Within LAK on r2SCAN geometries, a Ga atom (bonded to 4 O at 1.84 to 1.89 Å) in amorphous GaZnO_x (Ga/Zn = 2/1) (defect-free quenched configuration #6) (remark: such values missed their lab check; a learned potential made the glass) is found to have a quadrupole coupling C_Q of ⁷¹Ga of -14.9 MHz.